Simulation summary

Zr8Cr3Pt [C222] / DFT (PBEsol) / net magnetic moment μ 0.09 μB per atom
Mg3In2Ga, slab cut parallel to the (010) plane, about 14 Å thick ({110} on the underlying tetragonal axes), with Pb for the outermost Ga / r2SCAN meta-GGA / calculated bandgap energy 0.00 eV
(11-20)-oriented WC-type ZrSe surface, 15.9 Å film / r2SCAN meta-GGA / conduction band minimum below the vacuum level 3.31 eV
Rh8Cu [I4/mmm] / PET-OMat-S (machine-learned potential) / formation energy from the elements 0.05 eV/atom
ordered Mg0.5Cd0.5Te0.25Se0.75 [C2] / HSE06 hybrid DFT / mean separation ⟨d⟩ between selenium and its 4 closest neighbors 2.631 Å / mean separation ⟨d⟩ between tellurium and its 4 closest neighbors 2.788 Å
(010)-oriented La3Pd2Sn4 surface [C2/m], 7.0 Å film / SOGGA / density of states within about 0.2 eV of the Fermi energy 0.978 states/eV per atom
WRh5 [Amm2], neutral Rh vacancy (site 5 of 5), 36-atom cell / r2SCAN meta-GGA / average outward movement of the atoms coordinating the defect site -0.021 Å / largest atomic shift in the host crystal 0.046 Å
ordered K0.5Na0.5TaO3 [P4/mmm] / rSCAN (remark: doubtful) / directional harmonic mean hole mass ⟨1/mh*⟩⁻¹ 1.529 m_0
Zr3AlS [Cmcm], neutral antisite aluminum on the zirconium sublattice (Al_{Zr}) (15-fold site), 30-atom cell / DFT (PBEsol) / density of states within about 0.4 eV of the Fermi energy 0.667 states/eV per atom
(100)-oriented MnFeS3 surface [P2_1/m], 11.1 Å film / DFT (PBEsol) / calculated bandgap energy 0.00 eV
AgHg2GaSe2S2 [Fmm2] / DFT (PBEsol) / bulk modulus B 60 GPa
BaIrGa2 [P6_3/mmc], neutral hydrogen interstitial (H_{i}), 32-atom cell / DFT (PBEsol) / density of states within about 0.4 eV of the Fermi energy 0.665 states/eV per atom
(110)-oriented RhAuCu2 surface [P4/mmm], 3.9 Å film / r2SCAN meta-GGA / average nearest-neighbor distance 2.521 Å / slab thickness d between the centres of the outermost atoms 2.519 Å / shortest interatomic contact 2.494 Å
PtTiNb2S8 [P3m1], neutral sulfur self-interstitial (S_{i}), 36-atom cell, from the pure elements / HSE06+D3(BJ) (remark: doubtful: it includes the strain energy of another functional's geometry) / formation enthalpy 1.05 eV
Al3B4N6As [R3m] / MACE-MPA-0 (machine-learned potential) / bulk modulus B 217 GPa
(111)-oriented Ni6Zn2N surface [Fm-3m], 8.3 Å film / PET-OMat-S (machine-learned potential) / surface energy per unit area 1.67 J m-2
Pd3Cu7 [C2/m], (100) surface, 6.4 Å film / HSE06 hybrid DFT (remark: doubtful: it includes the strain energy of another functional's geometry) / surface energy per unit area 1.52 J m-2
ordered Ga0.2Al0.8P0.4Sb0.6 [Imm2] / B3LYP / calculated bandgap energy 1.77 eV
Al2Se3 (aluminium selenide) [Imm2], (110) surface plane, 18.1 Å film / HSE03 / conduction band minimum below the vacuum level 3.91 eV
BaIn4Sb2 [C2/m], (010) surface, 5.1 Å film / HSE06 hybrid DFT / density of states within about 0.2 eV of the Fermi energy 0.361 states/eV per atom
Ag5Bi2O6 [P-31m], copper-on-silver substitution (Cu_{Ag}) (3-fold site), 1 in 15 / rev-vdW-DF2 / density of states within about 0.4 eV of the Fermi energy 0.333 states/eV per atom / cell spin magnetic moment 0.003 μ_B / max. atomic spin moment ms 0.001 μ_B
(100)-oriented BaGaSbF surface [P4/nmm], 4.8 Å film / TM (remark: doubtful: it includes the strain energy of another functional's geometry) / surface energy per unit area 0.60 J m-2
LiCN4H2O [P-1], atomically thin sheet, 1 layer / HSE12 / calculated Eg^dir 5.962 eV
CdAs2 [Pna21] / PBEsol+D3(BJ) / calculated Eg^dir 0.866 eV